Computed values

With HSE06, we obtain for SnCa2GeSe4 (space group #10) a calculated direct band gap of 1.504 eV, a directionally averaged hole effective mass (harmonic mean) of 0.360 m₀, a Voigt–Reuss–Hill shear modulus of 33.24 GPa, a Young's modulus (Voigt–Reuss–Hill average) of 82.61 GPa, a Poisson's ratio νH in the Hill approximation of 0.243 and a polycrystalline longitudinal elastic wave velocity vl of 4.563 km/s. Calculations on RhAgK2H6 (space group #164) with PBEsol (remark: without LO-TO splitting) yield a highest optical phonon frequency at Γ of 1829 cm⁻¹. Calculations on Pd3Sn (space group I4/mmm) with r2SCAN yield a near-Fermi-level density of states (DOS, window half-width ≈ 0.2 eV) of 0.326 states/eV per atom, a mean Fermi speed of 8.501 10⁵ m/s, a ħω_p (directional average) of 6.405 eV, a basal-plane Drude plasma energy ħω_p of 5.702 eV, an ωp ∥ c of 7.619 eV and a mean ρ0 × λ over crystal directions of 11.00 10⁻¹⁶ Ω m². Calculations on Co2LuLaSi2 (space group #74) (+1.2% uniaxial strain parallel to [100]) with TM yield a near-Fermi-level density of states (DOS, window half-width ≈ 0.4 eV) of 0.584 states/eV per atom.